CrS2 (Fd-3m), started as Fd-3m by rev-vdW-DF2 -> formation energy -0.66 eV per atom
Si3Sn (P-4m2) by DFT (PBE) -> Debye temperature from elastic constants 423.2 K
HfNbO8Ti2 (Cmmm) by CHGNet 0.3.0 (machine-learned potential) -> B_0 181 GPa
GePb3 (P-4m2) by AM05 -> density of states within about 0.2 eV of the Fermi energy 0.277 states/eV per atom, average band velocity magnitude at E_F 6.548 10⁵ m/s
Al2Cu4Pt (R3m) by DFT (PBE) -> formation energy -0.07 eV per atom
4H-SZn (P63mc), +1.5% biaxial strain in the (0001) plane, other dimensions held by r2SCAN meta-GGA -> m_e* 0.19 m_0; vs experiment: unstrained SZn (hexagonal (C6v)): electron mass = 0.28 m_e (single crystal)
Ge4Si3Sn (R3m) by DFT (PBE) -> atomic volume 23.8 Å^3/atom
VS2 (P-3m1) by DFT-LDA -> atomic volume 15.5 Å^3/atom
O6Sn5Zn (Pmm2), -2% uniaxial strain along [010] by HSE06@PBE -> calculated bandgap 0.42 eV
CoCuSi4 (R-3m), at 4 GPa by DFT (PBE) -> calculated bandgap 0.00 eV
ThTi2O6 (C2/m), +3% uniaxial strain along [001], other dimensions held by DFT (PBEsol) -> lowest zone-centre optic mode frequency (negative when imaginary) 103.2 1/cm
rock-salt InSb (Fm-3m), +1% biaxial strain in the (001) plane by DFT (PBEsol) -> lowest zone-centre optic mode frequency (negative when imaginary) 95.88 1/cm
B4Co2Mo (Immm), -2% uniaxial strain along [001] by DFT (PBE) -> density of states within about 0.2 eV of the Fermi energy 0.271 states/eV per atom, total energy per atom referenced to zero strain 5.670 meV per atom, stress along the uniaxial loading direction (positive for tension) -11.13 GPa
As2Cu3K3 (R-3m), -3% biaxial strain in the (0001) plane by SevenNet-0 (machine-learned potential) -> total energy per atom referenced to zero strain 5.196 meV per atom, mean biaxial stress (tension positive) -1.150 GPa
BClHfN2 (I-4m2) by r2SCAN meta-GGA -> atomic volume 13.5 Å^3/atom
CaO4Zn3 (Pmm2) by r2SCAN meta-GGA -> calculated bandgap 1.69 eV